Within r2SCAN+rVV10, Ge2SbAuTe5 (P3m1) (+1% biaxial strain in the (0001) plane) is found to have a computed energy band gap of 0.00 eV.